First-principles data

According to r2SCAN, GaCrSiO5 [P-1] has a density of 4.75 g/cm³, an energy above competing phases of 24 meV/atom and a cohesive energy of 5.67 eV/atom.
At the r2SCAN level, Mg2GaGe2P5 [C2221] shows a density of 3.21 g/cm³ and a cohesive energy of 3.51 eV/atom.